La4BiSb3 in Pm-3m, -0.75% uniaxial strain along [001]; DFT-r2SCAN; ΔE vs. the undeformed cell 0.813 meV per atom; applied uniaxial stress (σ > 0 for tension) -0.992 GPa
TiVGe4 in F222, -2.4% biaxial strain in the (001) plane, other dimensions held; DFT-PBEsol (remark: doubtful); ΔE vs. the undeformed cell 17.35 meV per atom
LaMn2Si2 in I4/mmm, No. 139, (001) plane strained biaxially by -1.5%; PET-OMat-S (machine-learned potential); ΔE vs. the undeformed cell 3.979 meV per atom; mean in-plane normal stress in the tension-positive convention -2.499 GPa
ordered Hf0.5Ti0.5N in Pmmn, No. 59, (001) plane strained biaxially by +1.5%; PET-OMAD-S (machine-learned potential); ΔE vs. the undeformed cell 7.635 meV per atom; mean in-plane normal stress in the tension-positive convention 7.501 GPa
NaLiH2 in P4/mmm, +2% biaxial strain in the (001) plane, other dimensions held; PET-OMAD-S+D3(BJ) (machine-learned potential); ΔE vs. the undeformed cell 1.557 meV per atom; mean in-plane normal stress in the tension-positive convention 1.081 GPa
Mg3PdCu8 in P-4m2, No. 115, +6.75% shear deformation between [100] and [001]; MACE-MPA-0 (machine-learned potential); ΔE vs. the undeformed cell 10.26 meV per atom; tangential stress 3.437 GPa
Al2NP in P3m1, No. 156, (0001) plane strained biaxially by +0.5%; DFT-PBEsol; ΔE vs. the undeformed cell 0.510 meV per atom; mean in-plane normal stress in the tension-positive convention 1.141 GPa
ordered Hf0.25Zr0.75O2 in P-4m2, No. 115, (100) plane strained biaxially by +2.25%; AM05; ΔE vs. the undeformed cell 8.927 meV per atom; mean in-plane normal stress in the tension-positive convention 5.450 GPa